Calculated properties

Ba2ZnTe2F2 [P-4m2]; r²SCAN+rVV10; electron effective mass: 0.31 electron masses
tetragonal Cs₂YbBr₄ [I4/mmm, no. 139]; r²SCAN+rVV10; electron effective mass: 0.37 electron masses
tetragonal SrCrO3 [P4/mmm]; HSE06; electron effective mass: 0.29 electron masses
monoclinic CaMn₂Cl₆ [C2/m, no. 12]; r²SCAN+U+rVV10; electron effective mass: 1.90 electron masses